Computed values

Formula & System & Functional & Remark & Result \\
\hline
gas-phase dissociation InMe2(tBu)⁻ → InMe(tBu)⁻ + CH3 & - & ωB97M-V//ωB97X-D3(BJ) & not checked against measurements & 0 K dissociation energy 1.72 eV \\
cyclo[C(CH2)CHCHCHCH] adsorbed on Rh(111) & - & rev-vdW-DF2 & this method missed its lab check & E_ads (negative if bound) -3.69 eV; E_form using CH4 gas and H2 gas as references 4.15 eV \\
amorphous InGaZnO_x (In/Ga/Zn molar ratio 1/1/2) & O atom (neighbours Ga at 1.83 Å (which has 4 O), Zn at 1.89 Å (4 O), Zn at 1.95 Å (4 O)), pristine, quenched model 1 & LAK ΔSCF on r2SCAN geometries & not checked against measurements; a learned potential made the glass & O 1s binding energy relative to the average for oxygen in the defect-free film -0.17 eV \\
gas-phase reaction BiCl2(OH) → BiCl2 + OH & - & a collision-limit estimate on ωB97M(2)//PBE0-D3(BJ) & not checked against measurements & log10 of an upper bound on the high-pressure rate constant in s⁻¹ at 200 °C -16.6; log10 of an upper bound on the high-pressure rate constant in s⁻¹ at 300 °C -10.7; log10 of an upper bound on the high-pressure rate constant in s⁻¹ at 400 °C -6.5 \\
thermal ALD of Ir on Ir(211) from Ir(CH2CHCHCH2)Cp, then NH3 & doses: 10 Pa for 2 s then 100 Pa for 10 s, with 5 s purges & a mean-field microkinetic model on optB88-vdW//rev-vdW-DF2 (worse than guessing on published processes) & this model missed its lab check; every site acts as a step edge in the model; the precursor already loosens a ligand as it lands; the model has no sink for the precursor's carbon, so any that stays limits growth; near this end, growth that counts as self-limited may still rise with the dose; near this end, a gap in growth may be false, as a full layer can jam in the model & T_min of the ALD window (scan range 50–400 °C) 325 °C \\
neutral loss of C2H4 on electron ionization of gaseous Ru(C2H4)(CO) (products: Ru(CO)⁺ + C2H4 + 2 e⁻) & - & r2SCAN-D4//ωB97X-D3(BJ) & not checked against measurements; a ground state's spin is unsure & thermochemical onset at 0 K 9.41 eV \\
hydroxylated (101) face of α-cristobalite SiO2 with 4.9 OH nm⁻² present as single silanols & band of the S-H stretch of SH bonded to Hf (one mode per cell) at the reacting site after the step O-HfCl3* + H2S → O-HfCl2(SH)* + HCl (earlier: HfCl4 binds at O-H and loses Cl as HCl), computational cell 1.6 nm² in area & rev-vdW-DF2 & the product may have lower forms & average length of the stretching bonds 1.356 Å \\
protolytic equilibrium [MoF(OH)3(H2O)2] ⇌ [MoF(OH)4(H2O)]⁻ + H⁺ in aqueous medium & - & ωB97M-V/C-PCM//B3LYP-D4 with no outer waters and a literature proton hydration energy & the same calculation in ωB97M-V/SMD missed its lab check & pK_a at 25 °C 5.7 \\
clean (100) surface of TiN & N atom (bonded to 3 C; one of 2 alike) of intact adsorbed 1,3-dimethylimidazol-2-ylidene, surface coverage 0.86 nm⁻² & PBEsol ΔSCF on r2SCAN+rVV10 geometries & not checked against measurements; the hole is probably overscreened in this small cell & core-level N 1s binding-energy shift (relative to N bonded to 3 C in gaseous IMe, after adding the adsorbate-free surface's work function) -1.36 eV \\
β-Si3N4(0001) covered with NH2 (6.0 nm⁻²) and NH (6.0 nm⁻²) & loss peak (mostly the bend of NH bonded to two Si) in the infrared difference spectrum (after less before, reacting groups only, field normal to the surface, 20 cm-1 line width) of the step N-H* + Hf(NMe2)4 → N-Hf(NMe2)3* + HNMe2, computational cell 1.5 nm² in area & r2SCAN+rVV10 & not checked against measurements; the product may have lower forms & I_IR lost per cell (one line of equal height) 14 km/mol \\
gas-phase reaction GaH2(OH) → GaH + H2O & - & ωB97M-V//PBE0-D3(BJ) & not checked against measurements & ΔH_298K for the reaction 120.5 kJ/mol; Δ_rG (298 K, 1 bar) 83 kJ/mol; Δ_rG (500 K, 1 bar) 58 kJ/mol; Δ_rG (700 K, 1 bar) 33 kJ/mol \\
amorphous InGaZnO_x (In/Ga/Zn molar ratio 2/2/1) & O atom (bonded to 1 In, 1 Ga and 1 Zn; 2.69 Å from the defect) at interstitial H (charge -1; as H on metal; nearest metals Ga at 1.8 Å, In at 1.9 Å, Ga at 2.8 Å, In at 3.1 Å and In at 3.3 Å) & DFT (r2SCAN) & not checked against measurements; a learned potential made the glass; usually not the lowest form at this charge; without the cell's charged background, about 0.2 eV higher per unit of positive charge; with the core hole its sign may differ & initial-state O 1s core-level binding energy shift relative to the O average in the defect-free film -0.38 eV; O 1s BE shift (initial state only, same atom, defective minus pristine) -0.35 eV \\